{"compound": "hydroxylated monoclinic HfO2(001), with 7.6 bridging OH per nm²", "system": "surface O atom (bonded to 2 Hf, and to Si of the adsorbate; 0.1 Å below the adsorbate-free surface's top heavy atom) beside intact adsorbed SiCl4, coverage 0.95 per nm²", "method": "HSE06 ΔSCF on r2SCAN+rVV10 geometries", "remark": "its lab check passed, but had no case like this", "E_B(O 1s) (adsorbate-free surface E_vac = 0, calibrated to one experimental line) [eV]": 536.56, "ΔE_B(O 1s) relative to the substrate line [eV]": 1.25}